First-principles data

With r2SCAN+U, we obtain for CaYNiFeO6 (space group Pc) a shear modulus μ of 84 GPa and a Young's modulus of 217 GPa.
With PBEsol, we obtain for Cr2Gd4MgMnO12 (space group P-1) (remark: the magnetic order is undecided) a net spin moment of 1.25 μB/atom.
With r2SCAN+D4, we obtain for tellurium disulfide (TeS2) (space group C2) a calculated density of 3.85 g/cm³ and an E_compound − E_competing phases of 55 meV atom⁻¹.
With r2SCAN, we obtain for Cd2Mg3O5 (space group P2_1/m) a volume per atom of 11.2 Å^3/atom.
With r2SCAN, we obtain for Ba2HfOS3 (space group Cmcm) a volume per atom of 24.5 Å^3/atom.
With HSEsol, we obtain for Pb3Mg2O8 (space group C2/m) a formation energy of -1.31 eV per atom.
With r2SCAN+rVV10, we obtain for CsSrSb (space group P4/nmm) a net spin moment of 0.00 μB/atom.
Calculations on a (10-11) slab of S9Sc4Zr5 (space group P-6m2) with r2SCAN+rVV10 yield a surface energy per unit area of 1.56 J m-2.
With PBEsol, we obtain for Nb2PdSn2 (space group C2/m) a formation energy of -0.29 eV per atom.
Calculations on PdScTe3 (space group P3) (spin-restricted) with r2SCAN+rVV10 yield a calculated density of 6.67 g/cm³, an atomisation energy per atom of 4.11 eV per atom and a density of states at the Fermi level of 0.309 per eV per atom.
Calculations on MgNiPtS4Zn (space group P1) with r2SCAN+rVV10 yield a calculated minimum direct band gap of 0.93 eV.
With HSE06, we obtain for F17Lu3Sr4 (space group R-3) a calculated band gap E_g of 8.65 eV.
Calculations on chromic fluoride (CrF3) (space group I4/mcm) with r2SCAN+U yield a calculated density of 3.45 g/cm³ and an E_compound − E_competing phases of 22 meV atom⁻¹. When CrF3 (R-3c) is measured, the density is 3.8 g/cm³ (288 to 298 K).
With r2SCAN, we obtain for MgMoO6Y2 (space group P2_1/c) a formation energy of -3.14 eV per atom.
Calculations on CuRu2OI6 (space group P2/c) with r2SCAN+rVV10 (remark: the magnetic order is undecided) yield a maximum local magnetic moment of 0.66 μB, a μ_0M_s of 0.03 T and an absolute spin polarisation at the Fermi level of 38 %.
With r2SCAN, we obtain for GaRuNbO6 (space group P-1) a calculated density of 6.18 g/cm³, an E_compound − E_competing phases of 28 meV atom⁻¹, an atomisation energy per atom of 5.70 eV per atom and a density of states at the Fermi level of 0.14 per eV per atom.
With DD-RSH-CAM, we obtain for magnesium metasilicate (MgSiO3) (space group Cmme) a calculated excess of the smallest direct bandgap over the fundamental bandgap at the DD-RSH-CAM level of 0.45 eV.
With r2SCAN, we obtain for a (211) slab of HgI4Li2Zn (space group I-42m) a surface energy per unit area of 0.02 J m-2.
With r2SCAN, we obtain for Nb2PdSc (space group P4/mmm) a volume per atom of 18.3 Å^3/atom.
With r2SCAN+rVV10, we obtain for CrN5P2 (space group Pbam) a calculated density of 3.78 g/cm³, an E_compound − E_competing phases of 160 meV atom⁻¹, an atomisation energy per atom of 4.74 eV per atom and a density of states at the Fermi level of 0.26 per eV per atom.
With r2SCAN+U, we obtain for TiNb2O4 (space group R-3m) a calculated band gap E_g of 0.00 eV.
Calculations on AlMn3NbZr (space group P6_3mc) with r2SCAN yield a wavenumber of the lowest optical phonon at the Γ point of 116 cm^-1 and a highest Γ-point phonon frequency without LO–TO splitting of 392 cm^-1.
With r2SCAN, we obtain for Al4Fe5 (space group I4/mmm) a maximum local magnetic moment of 2.82 μB, a μ_0M_s of 1.25 T, an absolute spin polarisation at the Fermi level of 40 % and a min(E_non-FM) − E_FM of 119 meV per magnetic atom.
Calculations on CuSbSe (space group Pmn2_1) with r2SCAN yield a bulk modulus of 73 GPa.